When near-interface oxygen vacancy in a-SiO₂/a-InGaZnO₄ (0.8 Å into the amorphous InGaZnO4 from interface 1, total charge 0, reaction: among the atoms of the O vacancy + H2, a step that breaks Ga-H, In-O, In-O, In-Si and O-H and forms Ga-H, In-O, In-O and Si-H) is calculated with r2SCAN + harmonic transition-state theory (remark: one path at one site in one model; a more direct path may be much lower; only H's modes are counted, with one too many at the saddle; no tunnelling; not checked against measurements), the forward-rate isotope ratio, H over D, at T = 125 °C is 2.0, the forward-rate isotope ratio, H over D, at T = 400 °C is 1.4, the KIE (kH/kD) of the reverse reaction at 125 °C is 1.1 and the KIE (kH/kD) of the reverse reaction at 400 °C is 1.0.
When the reaction Ti(CH3CH(CH2)CH3)CpCl2* + H* → TiCpCl2* + CH3CH(CH3)CH3* on Al-terminated Al3Ti(110) is calculated with RPBE//rev-vdW-DF2 (remark: this method puts whole depositions too far uphill), the ΔE of reaction with adsorbates at infinite separation is -2.11 eV.
We ran PBEsol ΔSCF on HSE06 geometries on the mean line of the regular Ga atoms inside the β-Ga2O3 in a stack of amorphous SiO2 on β-Ga2O3(-201) (remark: one small model of the interface) and found that its difference of the Ga 2p binding energy from that of gaseous GaCl3 (the solid's counted from the valence band maximum of β-Ga2O3, and the gas's from the vacuum level) is -10.39 eV.
When polar orthorhombic (Pca21) HfO2 with La on 3.12% of the cation sites, Al on 3.12% of the cation sites and compensating vacancies on 1.56% of the O sites (stress-free, one quasi-random Hf30LaAlO63 cell) is calculated with r²SCAN, the mean static dielectric constant at fixed strain is 22.0, the static relative permittivity εr along the long axis a at constant strain is 20.1, the εb at fixed strain (static) is 22.7 and the clamped static relative permittivity along the polar axis c is 23.1.
When an O atom (neighbours Ga at 1.90 Å (which has 5 O), Ga at 1.91 Å (5 O), Ga at 1.92 Å (4 O), Ga at 2.35 Å (6 O); 2.89 Å from the defect) at an O vacancy (charge +1; the missing O was bonded to 3 Ga; nearest metals Ga at 1.7 Å, Ga at 1.9 Å, Ga at 2.0 Å, Ga at 3.1 Å and Ga at 3.4 Å) in amorphous Ga2O3 is calculated with r²SCAN (remark: a learned potential made the glass; this form is never the stable one in HSE06), the local s spin magnetization inside the PAW sphere is 0.005 electrons and the p-orbital spin population in the atom's PAW sphere is 0.048 electrons.
When Fe at the C position (Fe_C) in β-silicon carbide (1×10²⁰ defects per cm³ at 300 K, +1 charge state, spin 1/2, Fe relaxed to an interstitial-like position next to its vacated site, excluding scattering by free carriers, within the relaxation time approximation) is calculated with r2SCAN + T-matrix and Boltzmann transport (remark: this method missed its lab check on dopants that give free carriers; the defect's scattering is probably a little low; leaves out scattering by the defect's spin or reorientation; may not be converged in the phonon mesh), the phonon frequency at 50% thermal conductivity accumulation is 1.9 THz and the mean free path below which phonons carry 50% of the heat is 3800 nm.
When the gas-phase reaction AuMe(py) → AuMe + pyridine (py: pyridine) is calculated with a collision-limit estimate on ωB97M-V//PBE0-D3(BJ) (remark: not checked against measurements), the log10 of the upper limit to the high-pressure-limit rate constant (s⁻¹) at 200 °C is 3.0, the log10 of the upper limit to the high-pressure-limit rate constant (s⁻¹) at 300 °C is 5.5 and the log10 of the upper limit to the high-pressure-limit rate constant (s⁻¹) at 400 °C is 7.3.
We ran RPBE on rescaled r2SCAN geometries on a free-standing [111] nanowire (d = 0.8 nm) of cubic Rh (rhodium) (Fm-3m, cubic) (longitudinal transport at 300 K, 24 atoms per period) (remark: not checked against measurements) and found that its ballistic conductance is 4.70 G₀, its ballistic conductance normalised to cross-sectional area is 0.709 ×10¹⁵ S/m², its specific ballistic conductance (G/A) divided by its bulk value is 0.328, its conductivity relative to bulk at the same constant relaxation time is 0.0982 and its majority-spin fraction of the ballistic conductance is 63 %.
We ran HSE06+rVV10 on r2SCAN+rVV10 geometries on lone cesium adatom on suspended monolayer graphene with a subnanometre pore of one missing C6 ring, its 6 rim atoms replaced by nitrogen (remark: not checked against measurements; leaving the opening costs more) and found that its through-sheet diffusion barrier from where the atom lands is 0.45 eV.
We ran r2SCAN+rVV10 on the ligand transfer F* + Si(CH3)4 → CH3* + SiF(CH3)3, which hands CH3 to a top Ca atom (originally bonded to 7 F) on CaF₂(111) facet (1.52 nm^2 surface supercell) and found that its zero-point energy contribution to the activation energy from the adsorbed state is -0.05 eV, its zero-point vibrational energy correction to the TS energy, with separated reactants as the zero of energy is -0.05 eV, its zero-point energy correction to the pre-reaction adsorption energy is 0.01 eV and its ZPE(separated products) − ZPE(separated reactants) is -0.08 eV.
We ran HSE06 on the H–vacancy complex (Hᵢ–V_Sn) in tetragonal rutile tin dioxide (lowest-energy configuration for each charge state) (remark: the supercell may bias an open shell's anisotropy; not checked against measurements) and found that its (-2/-3) charge transition level above the VBM at -1.5% hydrostatic volume change is 2.160 eV, its (-2/-3) charge transition level above the VBM at +1.5% hydrostatic volume change is 2.117 eV, its CTL (-2/-3) referenced to the valence band edge, -2% in-plane biaxial strain on (001) is 2.153 eV, its CTL (-2/-3) referenced to the valence band edge, +2% in-plane biaxial strain on (001) is 2.136 eV, its ε(-2/-3) − E_VBM for the lowest-energy orientation under [100] uniaxial stress at -1% strain is 2.153 eV and its ε(-2/-3) − E_VBM for the lowest-energy orientation under [100] uniaxial stress at +1% strain is 2.150 eV.
When the reaction CH₂C(CH)CH₂* + O* → CH₂C(C)CH₂* + OH* on the Ru(10-11) surface is calculated with harmonic transition-state theory on r2SCAN+rVV10//rev-vdW-DF2 (remark: the same calculation in rev-vdW-DF2 missed its lab check on barriers), the log10 of the forward rate constant in s⁻¹ at 200 °C, per site at unit coverages is 0.1, the log10 of the forward rate constant in s⁻¹ at 300 °C, per site at unit coverages is 2.4, the log10 of the forward rate constant in s⁻¹ at 400 °C, per site at unit coverages is 4.0 and the log10 of the reverse rate constant in s⁻¹ at 300 °C, per site at unit coverages is 1.7.
When the gas-phase reaction SiCl3(CH2CH2CH3) + SiF(OSiH3)3 → SiFCl2(CH2CH2CH3) + SiCl(OSiH3)3 (second reactant: a molecular model of a fluoride; surface modeled: silica) is calculated with PBE0-D3(BJ)//ωB97X-D3(BJ) (remark: not checked against measurements), the molar reaction enthalpy ΔrH at T = 298 K is 4.5 kJ mol⁻¹.
When Ni single atom on a free-standing 1H-MoTe₂ monolayer with a single O-for-Te substitution in the top Te layer (at its adsorption site for approach from above, sheet supercell of 63 atoms) is calculated with HSE06+rVV10 on r2SCAN+rVV10 geometries, the highest occupied level relative to vacuum on the atom side is -5.31 eV and the bottom empty electronic level, measured from the vacuum level on the side where the atom sits is -3.93 eV.
When gaseous MoH(CO)4 (name: tetracarbonylhydridomolybdenum) is calculated with ωB97M-V//ωB97X-D3(BJ) (remark: not checked against measurements), the adiabatic IE is 7.12 eV, the electron affinity (vertical) is 1.91 eV, the EA (adiabatic) is 2.79 eV and the vertical electron detachment energy of the anion is 3.15 eV.
When the reaction H* + H* → H2(g) (recombinative desorption) at two neighbouring top atoms (N-H and N-H) on H-terminated GaN(000-1) (0.75 ML H coverage, 1.05 nm² surface cell) is calculated with r2SCAN+rVV10 (remark: not checked against measurements), the reaction energy including product desorption is 4.79 eV.
When the Al-terminated θ-CuAl2(110) / 4 atomic planes of Mo2N (fcc metal with ordered N in half of its octahedral holes)(001) / Al-terminated θ-CuAl2(110) junction (bottom layer first, near-coincidence cell with 5, 6 and 5 surface unit cells, strain no more than 3.2%, twist angles between neighbouring crystals' close-packed directions θ1 = 16°, θ2 = 16°) is calculated with RPBE (remark: the same calculation in r2SCAN missed its lab check; an idealized interface; a lower structure may exist), the Wad between Mo₂N and the overlying CuAl₂ is 1.66 J/m2.
When the reaction O-H* + Mo(MeCp)(CO)2(NO) → O-Mo(CO)2(NO)* + MeCpH (Mo(MeCp)(CO)2(NO) = dicarbonyl(methylcyclopentadienyl)(nitrosyl)molybdenum) at a full inhibitor layer of acetic acid (bound by AcOH + OH* → C2H3O2* + H2O; 5.4 per nm²) on a-Al₂O₃ (7.2 OH/nm²) (in-plane cell area 1.11 nm², pressure of the gas 10 Pa) is calculated with transition-state theory on ωB97M-V//r2SCAN+rVV10 (remark: not checked against measurements; one patch of a glass that a learned potential made; the reference layer relaxed to a lower form; the slab has a lower form; with estimated vibrations), the base-10 logarithm of the per-site net rate in s⁻¹ at 150 °C, assuming no competing reactions is -34.4, the base-10 logarithm of the per-site net rate in s⁻¹ at 250 °C, assuming no competing reactions is -28.3 and the base-10 logarithm of the per-site net rate in s⁻¹ at 350 °C, assuming no competing reactions is -24.1.
When the O recoil in SiO₂ (silica) (alpha-quartz lattice, 180-atom simulation box at 0 K, single 22.6 eV recoil event along [0.45 0.55 -1 -0.62] from a site 2-fold coordinated by Si, 48° off head-on with a bonded neighbor, O atom 4.5 Å along and 0.6 Å off the launch line) is calculated with r2SCAN molecular dynamics, the number of O lattice sites left unoccupied is 1, the number of Si lattice sites left unoccupied is 0.00, the number of displaced atoms remaining (interstitial, off-site or antisite) is 2, the like-atom replacement count is 1 and the final PKA displacement is 4.7 angstrom.
We ran r2SCAN+rVV10 on a free-standing (100) film of 6 cation layers cut from rutile (P42/mnm) TiO2 (2×2 cell, with 3 NH3 taken up on each face per 54 Å² cell) (remark: not checked against measurements) and found that its magnitude of the lateral cation–anion polar displacement at the film's mid-thickness is 0.070 angstrom and its magnitude of the out-of-plane cation–anion polar displacement at the film center is 0.000 angstrom.
When the reaction CH3NC(CH3)NCH2* → CH3CNCH3* + CH2N* on Al/Sc-terminated Al3Sc(111) is calculated with harmonic transition-state theory on optB88-vdW//rev-vdW-DF2 (remark: the same calculation in rev-vdW-DF2 missed its lab check on barriers), the lg(k_fwd/s⁻¹) at 200 °C is 4.9, the lg(k_fwd/s⁻¹) at 300 °C is 6.2, the lg(k_fwd/s⁻¹) at 400 °C is 7.0, the log10 of the reverse rate constant in s⁻¹ at 300 °C, per site at unit coverages is 3.3 and the log10 of the probability of reaction per surface impingement from the gas at 300 °C is 0.0.
We ran rev-vdW-DF2 on CHCHCHC adsorbed on Si-terminated ZrSi2(021) (axes c < a < b) and found that its nearest surface Si distance from adsorbate C is 1.87 angstrom, its nearest surface Zr distance from adsorbate C is 2.42 angstrom, its nearest surface Zr distance from adsorbate H is 2.32 angstrom, its longest intra-adsorbate C-C bond length is 1.47 angstrom and its maximum C-H bond length within the adsorbate is 1.11 angstrom.
When aqueous-phase Ge–Si bond scission by OH⁻ in the Ge(OSiH₃)₂(SiH₃)-SiH₃ model cluster for SiGe under native oxide (microsolvated by 3 extra waters, 1 mol/L etchant, associative route, not the most favorable path found) is calculated with PBE0-D3(BJ)/SMD//B3LYP-D4 (remark: this method missed its lab check; ωB97M-V's barriers for Ge and SiGe are far above those from measured etch rates), the Δ‡G at 25 °C (greatest increase from the reactants or any preceding local minimum) is 70.8 kJ mol⁻¹.
When fcc Cu(100) roughened by a two-layer-high mound of about one monolayer of its own atoms (102 Å² surface cell) is calculated with PBEsol + Boltzmann transport (remark: the same calculation in r2SCAN missed its lab check), the diffusivity of surface scattering, 1 - p (0 if perfectly specular) is 0.749 and the thickness-normalised excess resistivity Δρ·d for one surface of a thick film is 8.60 μΩ cm nm.
When the H–Si complex (Hᵢ–Si_Hf) in polar orthorhombic hafnium oxide (Pca2₁, orthorhombic) (charge -1, C1 symmetry, local vibrational mode: the 4th highest of 6, a bend or wag of H across its bond to Si) is calculated with r²SCAN (remark: its lab check passed, but had no case like this), the harm. freq. is 887 cm⁻¹, the harmonic vibrational frequency with silicon-30 substituted for the defect's silicon-28 atom is 882 cm⁻¹ and the harmonic vibrational frequency with ¹⁸O substituted for ¹⁶O at an O site 1.64 Å from the defect Si atom is 868 cm⁻¹.
When gaseous AlMeF2 is calculated with PBE0-D3(BJ), the Al-C bond distance, center to ligand is 1.924 angstrom, the Al-F bond distance, center to ligand is 1.644 angstrom, the partial charge on the central Al from IAO population analysis is 1.58 e and the Q_Bader of the central Al is 2.46 e.
We ran B2GP-PLYP-D3(BJ)//ωB97X-D3(BJ) on gaseous Mo(allyl)(CO)2⁺ (singlet, cation of: (allyl)dicarbonylmolybdenum) and found that its singlet–triplet splitting ΔEST (triplet minus singlet, no ZPE) is 0.48 eV.
When the reaction Si-O + HBr → Si-Br + H-O of one molecule with one Si-O bond in phosphosilicate glass with one P to eight Si (modelled as Si32P4O74) (at one 1.61 Å bond picked as typical, with the attacked Si bonded to 4 O, and the leaving O to 2 Si at an angle of 158° to the bond, with the molecule beside it, before it reacts) is calculated with r2SCAN+rVV10 (remark: the glass is a bond-switching model), the Si–O distance for the scissile bond (attacked to departing atom) is 1.61 angstrom, the distance of the molecule's bromine atom from the attacked silicon atom is 3.99 angstrom, the distance between the Br of the molecule and the transferred H is 1.44 angstrom and the distance between the leaving O and the transferred H is 3.97 angstrom.
We ran r2SCAN molecular dynamics on one impact of a neutral 5 eV F atom on bare W(110) (incident along the normal, aimed at a point 0.1 Å from the highest W atom, on a line that passes 0.10 Å from W at the top and 1.48 Å from W 2.1 Å below the top, slab at 0 K, depths below the host's highest atom, negative above it) (remark: the total energy wasn't well conserved; one trajectory, not a mean) and found that its increase in potential energy at t = 41.4 fs is -1.70 eV and its increase in potential energy at t = 86.4 fs is 1.08 eV.
We ran PBE0-D3(BJ)//ωB97X-D3(BJ) on the Co(OH)⁻ + Cl dissociation channel of electron attachment to an isolated CoCl(OH) molecule (remark: not checked against measurements) and found that its thermodynamic threshold energy at 0 K is 3.32 eV.
We ran RPBE//r2SCAN+rVV10 on the etch step *AlCl + *Cl → AlCl2(g) (the Al is an adatom, and takes Cl from the terrace) on Al(111) with a terrace Cl density of 5.4 per nm² (1.10 nm^2 surface supercell) (remark: not checked against measurements; another form of the site takes a further ligand with no barrier; the saddle may be that of another motion) and found that its Ea is -0.01 eV and its activation energy of the reverse reaction, measured from the adsorbed products is 0.45 eV.
When Pt on Ga's site in InGaZnO4 (P2/m) (with its cations ordered, net spin 1 μB at charge 0 and 0 μB at charge -1) is calculated with DD-r2SCAN, the ΔQ (0/-1) is 3.60 amu^½ Å and the maximum atomic displacement between charge states 0 and -1 is 0.36 angstrom.